Computed values

r²SCAN predicts that Co₃Y₃Si₇ (Amm2) has a magnetic moment of 0.00 μB/atom.
r²SCAN gives CaBa₂F₆ (Immm) a static dielectric constant of 8.9.
r2SCAN+rVV10 gives ZrTeI (Pmmn) a spin polarisation of the current, negative for the minority spin of 0.0 %.
Boltzmann equation in PET-MAD, on a structure that the potential relaxed and DFT didn't gives ZnBaPF (P4/nmm) (temperature: 300) a share of the lattice thermal conductivity that is tunnelling between modes at 300 K by the Boltzmann equation in a learned potential of 3 %, a share of the heat-carrying phonons' scattering that is by four-phonon collisions at 300 K by the Boltzmann equation in a learned potential of 7 % and a free path beyond which half of the heat is carried at 300 K by the Boltzmann equation in a learned potential of 27.7 nm.
Pollmann-Büttner model on r2SCAN+rVV10, with the ions' screening predicts that YSCl (Pmmn) has a binding energy of the direct exciton with the ions' screening of 0.1476 eV and a radius of the direct exciton with the ions' screening of 6.7 Å.
In experiments on Sc3In (hexagonal, P63/mmc), the density is 4.38 g/cm³. GGA-PBE predicts that Sc3In (Fm-3m) has a density of 4.45 g/cm³, an energy above competing phases of 128 meV/atom, a cohesive energy of 3.84 eV/atom and a states at Fermi level of 1.60 per eV per atom.
r²SCAN predicts that BiSc₂Sb (R-3m) has a share of sunlight that a flat surface absorbs of 54 %, a plasmonic quality −ε1/ε2 at 250 nm of 0.16, a reflectance at 250 nm of 42 %, a transmittance of daylight through a film 10 nm thick of 27 % and a contrast of the reflectance between polarisations at 250 nm of 1 points.
r2SCAN+rVV10 predicts that Na₂Ge₃P₃ (C2/m) (remark: without LO-TO splitting) has a highest zone-center phonon of 388 cm-1.